crystal, space group, functional, result
NaGeVO₅, No. 14, DFT-HSE06, calculated smallest valence-to-conduction band separation at the same k-point 3.62 eV; calculated SOC-corrected band gap 3.62 eV
Sr₃V₃Mo₄S₁₄F₃, No. 174, DFT-HSE06, calculated smallest valence-to-conduction band separation at the same k-point 1.59 eV